With r2SCAN+U, we obtain for V₂O₃F₃ (P1) a formation energy from the elements of -2.66 eV per atom.
Calculations on RuNbTa₂ (P4/mmm) with DFT-r2SCAN yield a formation energy from the elements of -0.30 eV per atom.
With r2SCAN+U, we obtain for Mn₃Ba₅O₁₂Cl (P6₃/m) a formation energy from the elements of -2.50 eV per atom.
With DFT-r2SCAN, we obtain for Al₂PdZr₆ (P-62m) a formation energy from the elements of -0.41 eV per atom.
Calculations on V₂YSi₂ (I4/mmm) with DFT-r2SCAN yield a formation energy from the elements of -0.67 eV per atom.
Calculations on IrCoBaP₂ (I-4m2) with DFT-r2SCAN yield a formation energy from the elements of -0.91 eV per atom.
Calculations on SbP₄O₁₂ (P-1) with DFT-r2SCAN yield a formation energy from the elements of -2.03 eV per atom.
Calculations on Cr₂Na₂AsSe₆ (C2/m) with DFT-r2SCAN yield a formation energy from the elements of -0.82 eV per atom.
Calculations on Au₃PtBa₂Sb₄ (P-4m2) with r2SCAN+rVV10 yield a formation energy from the elements of -0.69 eV per atom.
With DFT-r2SCAN, we obtain for Ag₃Mg₂Sc₃ (Immm) a formation energy from the elements of -0.18 eV per atom.
With r2SCAN+rVV10, we obtain for IrSe₂ (iridium diselenide) (P-1) a formation energy from the elements of -0.35 eV per atom.
Calculations on TiZn12 (I4/mmm) with DFT-r2SCAN yield a formation energy from the elements of -0.07 eV per atom.
With DFT-r2SCAN, we obtain for Ir₇Fe₅ (Cmmm) a formation energy from the elements of -0.06 eV per atom.
With DFT-r2SCAN, we obtain for Ag₄La₃Si₄ (Immm) a formation energy from the elements of -0.55 eV per atom.
Calculations on Cd₂BiNaO₄ (I-4m2) with DFT-r2SCAN yield a formation energy from the elements of -1.31 eV per atom.
Calculations on Fe₆Si₂B (P-62m) with DFT-r2SCAN yield a formation energy from the elements of -0.27 eV per atom.